At the DFT-PBEsol level, Ba2Pd (I4_1/amd) shows a density of 4.95 g/cm³ and a states at Fermi level of 0.57 per eV per atom.
According to r2SCAN+rVV10, cobalt antimony sulfide (Pca2_1) has an energy of formation of -0.4 eV per atom.
At the r2SCANh level, Na2BiTi2NbO3F12 (Cc) shows an energy of formation of -3.2 eV per atom.
According to r2SCANh, ZnGa2SiAs4 (I-42m) has a volume of 22 Å³ per atom.
At the DFT-r2SCAN level, a (1 1 0)-oriented surface of BaCu2Zn9 (I4_1/amd) shows a surface energy of 1.1 J/m².
At the DFT-HSE06 level, BiIrS (P213) shows a calculated least direct gap of 1.77 eV.
At the r2SCAN+rVV10 level, rubidium tin trichloride (Pnma) shows a volume of 29 Å³ per atom.
At the DFT-HSE06 level, silicon phosphide (P-62c) (carriers: electrons) shows a least vertical distance from the electrons' band to the next, near its edge, in HSE06, up to 5 eV of 0.00 eV and a limited density-of-states mass of the electrons in HSE06 of 1.44 mₑ.